Simulation summary

LAK on r2SCAN geometries predicts that an O atom (bonded to 3 In and 1 Zn; to 3 In without the defect; 3.64 Å from the defect) at interstitial H (charge +1; as a hydroxyl; nearest metals Zn at 2.6 Å, In at 2.7 Å, In at 2.8 Å, Ga at 3.2 Å and Ga at 3.2 Å) in low-density a-InGaZnO4 model with ρ = 5.53 g·cm⁻³ (remark: such values missed their lab check; a learned potential made the glass; includes a lasting rearrangement of the glass) has a ¹⁷O C_Q of 1.67 MHz.